r2SCAN+rVV10 gives Si36.2Ca5.4O19.9N38.6 glass (remark: a learned potential made the glass; this method failed its lab check; its conductivities tend to be low) an Allen-Feldman thermal conductivity at 600 K of 1.38 W m⁻¹ K⁻¹.

r2SCAN+rVV10 gives amorphous Zr57Sc35Sr8 oxide (remark: a learned potential made the glass; this method failed its lab check; its conductivities tend to be low) an Allen-Feldman thermal conductivity at 100 K of 0.481 W m⁻¹ K⁻¹, an Allen-Feldman thermal conductivity at 150 K of 0.694 W m⁻¹ K⁻¹, an Allen-Feldman thermal conductivity at 200 K of 0.844 W m⁻¹ K⁻¹, an Allen-Feldman thermal conductivity at 250 K of 0.945 W m⁻¹ K⁻¹, an Allen-Feldman thermal conductivity at 400 K of 1.10 W m⁻¹ K⁻¹ and an Allen-Feldman thermal conductivity at 500 K of 1.14 W m⁻¹ K⁻¹.

r2SCAN+rVV10 predicts that germanium-selenium glass (36 at.% Ge and 64 at.% Se) (remark: a learned potential made the glass; this method failed its lab check; its conductivities tend to be low) has an Allen-Feldman thermal conductivity at 100 K of 0.142 W m⁻¹ K⁻¹, an Allen-Feldman thermal conductivity at 150 K of 0.153 W m⁻¹ K⁻¹, an Allen-Feldman thermal conductivity at 200 K of 0.159 W m⁻¹ K⁻¹, an Allen-Feldman thermal conductivity at 250 K of 0.162 W m⁻¹ K⁻¹, an Allen-Feldman thermal conductivity at 400 K of 0.165 W m⁻¹ K⁻¹ and an Allen-Feldman thermal conductivity at 500 K of 0.166 W m⁻¹ K⁻¹.

r2SCAN+rVV10 gives Zn-Ga-Sn-W-O glass (cation ratio Zn:Ga:Sn:W = 42:30:14:14) (remark: a learned potential made the glass; this method failed its lab check; its conductivities tend to be low) an Allen-Feldman thermal conductivity at 600 K of 0.799 W m⁻¹ K⁻¹.

r2SCAN+rVV10 gives amorphous 89SiO2–11TiO2 (mol%) (remark: a learned potential made the glass; this method failed its lab check; its conductivities tend to be low) an Allen-Feldman thermal conductivity at 100 K of 0.462 W m⁻¹ K⁻¹, an Allen-Feldman thermal conductivity at 150 K of 0.634 W m⁻¹ K⁻¹, an Allen-Feldman thermal conductivity at 200 K of 0.753 W m⁻¹ K⁻¹, an Allen-Feldman thermal conductivity at 250 K of 0.839 W m⁻¹ K⁻¹, an Allen-Feldman thermal conductivity at 400 K of 0.995 W m⁻¹ K⁻¹ and an Allen-Feldman thermal conductivity at 500 K of 1.05 W m⁻¹ K⁻¹.

r2SCAN+rVV10 gives Si-Al-Mg-O glass (cation ratio Si:Al:Mg = 56:23:21) (remark: a learned potential made the glass; this method failed its lab check; its conductivities tend to be low) an Allen-Feldman thermal conductivity at 100 K of 0.466 W m⁻¹ K⁻¹, an Allen-Feldman thermal conductivity at 150 K of 0.671 W m⁻¹ K⁻¹, an Allen-Feldman thermal conductivity at 200 K of 0.816 W m⁻¹ K⁻¹, an Allen-Feldman thermal conductivity at 250 K of 0.920 W m⁻¹ K⁻¹, an Allen-Feldman thermal conductivity at 400 K of 1.10 W m⁻¹ K⁻¹ and an Allen-Feldman thermal conductivity at 500 K of 1.16 W m⁻¹ K⁻¹.

r2SCAN+rVV10 gives Hf-doped In2O3 glass (11 cation % Hf) (remark: a learned potential made the glass; this method failed its lab check; its conductivities tend to be low) an Allen-Feldman thermal conductivity at 600 K of 0.893 W m⁻¹ K⁻¹.

r2SCAN+rVV10 predicts that Zn-Ge-W-O glass (cation ratio Zn:Ge:W = 56:30:14) (remark: a learned potential made the glass; this method failed its lab check; its conductivities tend to be low) has an Allen-Feldman thermal conductivity at 100 K of 0.384 W m⁻¹ K⁻¹, an Allen-Feldman thermal conductivity at 150 K of 0.487 W m⁻¹ K⁻¹, an Allen-Feldman thermal conductivity at 200 K of 0.553 W m⁻¹ K⁻¹, an Allen-Feldman thermal conductivity at 250 K of 0.599 W m⁻¹ K⁻¹, an Allen-Feldman thermal conductivity at 400 K of 0.673 W m⁻¹ K⁻¹ and an Allen-Feldman thermal conductivity at 500 K of 0.697 W m⁻¹ K⁻¹.

r2SCAN+rVV10 gives amorphous Si78H16N6 at 2.285 g/cm³ (remark: a learned potential made the glass; this method failed its lab check; its conductivities tend to be low) an Allen-Feldman thermal conductivity at 600 K of 0.715 W m⁻¹ K⁻¹.

r2SCAN+rVV10 predicts that amorphous Si69P21Sr10 oxide (remark: a learned potential made the glass; the cells have voids; this method failed its lab check; its conductivities tend to be low) has an Allen-Feldman thermal conductivity at 600 K of 0.910 W m⁻¹ K⁻¹.

r2SCAN+rVV10 predicts that amorphous Zr86Ba14 oxide (remark: a learned potential made the glass; this method failed its lab check; its conductivities tend to be low) has an Allen-Feldman thermal conductivity at 600 K of 0.982 W m⁻¹ K⁻¹.

r2SCAN+rVV10 predicts that Si27.1Al10O50.3N12.6 glass (remark: a learned potential made the glass; this method failed its lab check; its conductivities tend to be low) has an Allen-Feldman thermal conductivity at 100 K of 0.454 W m⁻¹ K⁻¹, an Allen-Feldman thermal conductivity at 150 K of 0.678 W m⁻¹ K⁻¹, an Allen-Feldman thermal conductivity at 200 K of 0.841 W m⁻¹ K⁻¹, an Allen-Feldman thermal conductivity at 250 K of 0.961 W m⁻¹ K⁻¹, an Allen-Feldman thermal conductivity at 400 K of 1.17 W m⁻¹ K⁻¹ and an Allen-Feldman thermal conductivity at 500 K of 1.25 W m⁻¹ K⁻¹.